DFT results

r²SCAN shifted to the HSE06 gap predicts that Sr3Y2UN6 in C2/m has a refractive index n for 589 nm light polarised normal to (001) of 2.74, a refractive index na at 589 nm of 2.88 and a refractive index nb at 589 nm of 2.89. r2SCAN predicts that Sr3Ga2Al3 in P63/mmc has a mean Sr Bader volume of 21.2 Å^3, a mean Ga Bader volume of 36.5 Å^3 and a mean Al Bader volume of 22.2 Å^3. r²SCAN+U gives Ag3CuF8 in C222 an electric field gradient Vzz at Cu of -21.4 ×10²¹ V/m², a copper electric field gradient (EFG) asymmetry parameter of 0.06, a magnitude of the Cu quadrupole coupling constant of 114 MHz and a highest nuclear quadrupole resonance frequency of copper of 56.9 MHz. r2SCAN predicts that LiBO2 in I-42d has a bulk/shear modulus ratio of 1.43, a longitudinal wave speed cL of 10.7 km s⁻¹, a transverse elastic wave velocity vt of 6.46 km s⁻¹, a mean sound velocity vm of 7.14 km s⁻¹, a Debye temperature θD of 1104 K and a minimum lattice thermal conductivity of 3.6 W/(m K). r²SCAN+rVV10 gives Y3GeTe2 in Immm a partial DOS of Y 4d states at EF per eV and Y atom of 0.53, a partial DOS of Ge 4s states at EF per eV and Ge atom of 0.003, a partial DOS of Ge 4p states at EF per eV and Ge atom of 0.098, a partial DOS of Te 5s states at EF per eV and Te atom of 0.003 and a partial DOS of Te 5p states at EF per eV and Te atom of 0.063. r²SCAN shifted to the HSE06 gap predicts that Ag2HgSiSe2S2 in Fmm2 has a refractive index na at 589 nm of 2.86, a refractive index nb at 589 nm of 3.13 and a refractive index along the c axis at 589 nm of 2.89. r²SCAN+U gives Ni2FeAsO6 in R3 a bulk/shear modulus ratio of 2.10, a longitudinal wave speed cL of 7.59 km s⁻¹, a transverse elastic wave velocity vt of 4.10 km s⁻¹, a mean sound velocity vm of 4.57 km s⁻¹, a Debye temperature θD of 638 K and a minimum lattice thermal conductivity of 1.9 W/(m K). r²SCAN+U predicts that CaMn2(P2O7)2 in P1 has a minimum P–O interatomic distance of 1.47 Å, a minimum Mn–O interatomic distance of 1.90 Å and a minimum Ca–O interatomic distance of 2.18 Å. r2SCAN predicts that V5MoRu4 in P4/mmm has an absorptive part ε2 of the interband dielectric function averaged from 800 to 2500 nm of 43. r²SCAN+U gives CeFeW3O12 in P-1 a magnetic moment per atom of 0.1 μ_B/atom. HSE06 predicts that C14H10BrNO2 in Cc has a computed E_gap of 3.9 eV. r2SCAN predicts that La4PdAg3 in Pmm2 has a stiffness coefficient c11 of 61.3 GPa, a stiffness coefficient c12 of 42.8 GPa, a stiffness coefficient c13 of 51.1 GPa, a stiffness coefficient c22 of 75.1 GPa, a stiffness coefficient c23 of 49.4 GPa and a stiffness coefficient c33 of 73.6 GPa.